Computed values

We ran r2SCAN meta-GGA on polar orthorhombic (Pca21) HfO2 with Co on 6.25% of the cation sites and compensating vacancies on 3.12% of the O sites (stress-free, one quasi-random Hf30Co2O62 cell, uniform polarization reversal with the polar and spacer layers swapping roles) (remark: not checked against measurements) and found that its polarisation switching barrier is 71.9 meV per formula unit, its ΔE between final and initial polarization states, E_final − E_initial, with dopants kept on their original sites is 41.9 meV per formula unit and its half of the polarisation reversal 2P_s along the c-axis is 46.3 μC/cm2.
We ran r2SCAN meta-GGA on wurtzite Al0.83Sc0.17N doped with 16.7% Gd on the cation sites (zero pressure, single Al32Sc8Gd8N48 SQS realization, lowest switching path found with all atoms free to move independently, 48 f.u.) (remark: not checked against measurements) and found that its polarisation switching barrier is 41.0 meV per formula unit.